zirconium(IV) silicate (ZrSiO4) (Cmmm), lattice fixed to that of GeSiO4
functional: PBE
lowest q = 0 optical phonon frequency ν_opt (minus sign if imaginary): -174.5 1/cm
average high-frequency dielectric constant: 4.411
experimental value: unstrained ZrSiO4 (phase not stated): electronic permittivity 3.8 (from refractive index squared)

Ba2TiMnO6 (P4/mmm)
functional: PET-OMat-S (machine-learned potential)
remark: not the ground state
lowest q = 0 optical phonon frequency ν_opt (minus sign if imaginary): -237.3 1/cm